First-principles data

Q: What does PBE give for the bismuth scandium oxide BiScO₃ (R3m)?
A: The formation energy is -2.34 eV atom⁻¹.

Task: estimate the r²SCAN result for K2SbNbO6 (Pm) (+1.5% shear strain between [100] and [010]).
Answer: average electron effective mass 0.27 m_0